DFT results

Formula; Symmetry; Case; Method; Remark; Result
Cu5O4Cl; P21/m, No. 11; (101) surface; r2SCAN+U+rVV10; -; vacuum work function 6.2 eV
ordered CaGe0.75Si0.25B2O6; P-1, No. 2; -; r2SCAN; -; magnetization M 0.0 μB per atom
Zr2NTe2; P-3m1; (0001) surface; r2SCAN; -; vacuum work function 4.9 eV
GaAsO4; I-4, No. 82; -; HSE06; or more; HSE06 minimum direct CB1–CB2 splitting near the CBM 3 eV
LaZrGe2; P21/m, No. 11; -; r2SCAN+rVV10; -; magnetization M 0.0 μB per atom
Hf2Ta3C5; C2/m, No. 12; -; r2SCAN; -; magnetization M 0.0 μB per atom
Sc3Ni7B2; P63/mmc, No. 194; face: (0 0 1); r2SCAN; -; A({001})/A_total from the Wulff construction 7 %
HfTi2N3; P-3m1; -; r2SCAN; -; incompressibility 277 GPa
potarite (PdHg); -; (101) surface; PET-MAD; -; MLIP molecular adsorption energy of H2O (MLIP-relaxed structures) -0.22 eV
KFe12Sn6; P-31m, No. 162; -; r2SCAN; -; magnetization M 1.6 μB per atom
CsTa18Nb4S4; P4/mmm; -; r2SCAN; -; incompressibility 101 GPa
Li2Ni3O2F4; C2/m, No. 12; (001) surface, slab: large; the study of adsorption in HSE06 (starting from r2SCAN's structures); -; adsorption energy E_ads of CO calculated with the HSE06 hybrid functional -0.45 eV
La4RuGaTe2; R-3m, No. 166; -; r2SCAN; -; "modulus of rigidity 26 GPa; elastic modulus (E) 68 GPa"
CsAg5Se3; P42/mnm, No. 136; interstitial H atom; the study of a defect (r2SCAN, against HSE06's band edges); -; defect formation energy at mid-gap under the most favorable growth conditions 0.82 eV
Mo3N; Amm2, No. 38; -; r2SCAN; -; enthalpy of formation -0.2 eV atom⁻¹
ordered Ni2Ge0.5Si0.5; Pmn21, No. 31; -; r2SCAN; -; incompressibility 196 GPa